formula, symmetry, case, theory, remark, result
SrZnAsF, P4/nmm, "interstitial H atom (H_i), at the allowed chemical potentials that minimize its formation energy", r2SCAN with HSE06 band edges, -, energy of formation for net charge +1 with the electron chemical potential at the VBM 1.19 eV; energy of formation for net charge -1 with the electron chemical potential at the VBM 3.24 eV
alpha-BeCl2, Ibam, "Cl vacancy, in the growth that favours it most", r2SCAN+rVV10 with HSE06 band edges, -, energy of formation for net charge +1 with the electron chemical potential at the VBM -1.97 eV; energy of formation for net charge 0 with the electron chemical potential at the VBM 2.09 eV; energy of formation for net charge -1 with the electron chemical potential at the VBM 7.95 eV
AgTaS3, Cmcm, "interstitial Ta (Ta_i), at the allowed chemical potentials that minimize its formation energy", r2SCAN with HSE06 band edges, further charges may be stable, energy of formation for net charge +3 with the electron chemical potential at the VBM 3.39 eV; energy of formation for net charge +2 with the electron chemical potential at the VBM 3.18 eV
ordered InAs0.75P0.25, P-43m, "interstitial H atom (H_i), at the allowed chemical potentials that minimize its formation energy", r2SCAN+rVV10 with HSE06 band edges, -, energy of formation for net charge +1 with the electron chemical potential at the VBM 0.98 eV; energy of formation for net charge 0 with the electron chemical potential at the VBM 1.63 eV; energy of formation for net charge -1 with the electron chemical potential at the VBM 3.00 eV
ordered Mg0.5Zn0.5Te, P-4m2, "Li atom occupying a Zn lattice site (LiZn), at the allowed chemical potentials that minimize its formation energy", r2SCAN+rVV10 with HSE06 band edges, further charges may be stable, energy of formation for net charge 0 with the electron chemical potential at the VBM 1.04 eV; energy of formation for net charge -1 with the electron chemical potential at the VBM 1.29 eV
MgHg2Te3, Cmc21, "Hg vacancy, in the growth that favours it most", r2SCAN+rVV10 with HSE06 band edges, -, energy of formation for net charge +2 with the electron chemical potential at the VBM 1.25 eV; energy of formation for net charge +1 with the electron chemical potential at the VBM 1.93 eV; energy of formation for net charge 0 with the electron chemical potential at the VBM 1.66 eV; energy of formation for net charge -1 with the electron chemical potential at the VBM 2.09 eV; energy of formation for net charge -2 with the electron chemical potential at the VBM 2.29 eV
AgCuHgGeS4, I-4, "Mg atom occupying a Cu lattice site (MgCu), at the allowed chemical potentials that minimize its formation energy", r2SCAN with HSE06 band edges, -, energy of formation for net charge +1 with the electron chemical potential at the VBM -0.31 eV; energy of formation for net charge 0 with the electron chemical potential at the VBM 0.72 eV
Hf2N2S, P-3m1, "Fe atom occupying a Hf lattice site (FeHf), at the allowed chemical potentials that minimize its formation energy", r2SCAN with HSE06 band edges, further charges may be stable, energy of formation for net charge 0 with the electron chemical potential at the VBM 2.95 eV; energy of formation for net charge -1 with the electron chemical potential at the VBM 3.24 eV; energy of formation for net charge -2 with the electron chemical potential at the VBM 4.85 eV; energy of formation for net charge -3 with the electron chemical potential at the VBM 7.19 eV
orthorhombic perovskite KCaF3, -, "interstitial K (K_i), at the allowed chemical potentials that minimize its formation energy", r2SCAN with HSE06 band edges, further charges may be stable, energy of formation for net charge +1 with the electron chemical potential at the VBM -5.25 eV
YCoO3, Pnma, "Co vacancy, in equilibrium with the phases into which the crystal would decompose", r2SCAN with HSE06 band edges, further charges may be stable, energy of formation for net charge -1 with the electron chemical potential at the VBM 6.67 eV; energy of formation for net charge -2 with the electron chemical potential at the VBM 7.32 eV; energy of formation for net charge -3 with the electron chemical potential at the VBM 8.18 eV
Nb2Ir2GaSb, I-42d, "vacancy on the Nb sublattice (VNb), at the allowed chemical potentials that minimize its formation energy", r2SCAN with HSE06 band edges, -, energy of formation for net charge +1 with the electron chemical potential at the VBM 2.75 eV; energy of formation for net charge 0 with the electron chemical potential at the VBM 3.33 eV; energy of formation for net charge -1 with the electron chemical potential at the VBM 3.98 eV; energy of formation for net charge -2 with the electron chemical potential at the VBM 4.64 eV; energy of formation for net charge -3 with the electron chemical potential at the VBM 5.45 eV
Ba3TiS5, I4/mcm, "P atom occupying a S lattice site (PS), 16l site at (0.15, 0.65, 0.35), under the defect's most favorable growth conditions", r2SCAN+rVV10 with HSE06 band edges, -, energy of formation for net charge +3 with the electron chemical potential at the VBM 1.20 eV; energy of formation for net charge +2 with the electron chemical potential at the VBM 0.38 eV; energy of formation for net charge +1 with the electron chemical potential at the VBM 0.58 eV; energy of formation for net charge -1 with the electron chemical potential at the VBM 2.46 eV
Lu3Al5O12, Ia-3d, "interstitial Al, in the growth that favours it most", r2SCAN with HSE06 band edges, further charges may be stable, energy of formation for net charge +3 with the electron chemical potential at the VBM -7.96 eV; energy of formation for net charge +2 with the electron chemical potential at the VBM -3.02 eV; energy of formation for net charge +1 with the electron chemical potential at the VBM 2.36 eV
Cu2SnS3, Cc, "Mg on Cu's site, site 4a at 0.01 0.25 0.5, in the growth that favours it most", r2SCAN with HSE06 band edges, further charges may be stable, energy of formation for net charge +1 with the electron chemical potential at the VBM 0.17 eV
MgP4, P21/c, "Mg vacancy, in the growth that favours it most", r2SCAN with HSE06 band edges, further charges may be stable, energy of formation for net charge 0 with the electron chemical potential at the VBM 3.09 eV; energy of formation for net charge -1 with the electron chemical potential at the VBM 3.13 eV; energy of formation for net charge -2 with the electron chemical potential at the VBM 3.29 eV
Zn2GeSiP4, I-4, "vacancy on the Si sublattice (VSi), at the allowed chemical potentials that minimize its formation energy", r2SCAN with HSE06 band edges, -, energy of formation for net charge +2 with the electron chemical potential at the VBM 1.15 eV; energy of formation for net charge +1 with the electron chemical potential at the VBM 1.46 eV; energy of formation for net charge 0 with the electron chemical potential at the VBM 1.94 eV; energy of formation for net charge -1 with the electron chemical potential at the VBM 4.13 eV; energy of formation for net charge -3 with the electron chemical potential at the VBM 7.47 eV; energy of formation for net charge -4 with the electron chemical potential at the VBM 9.50 eV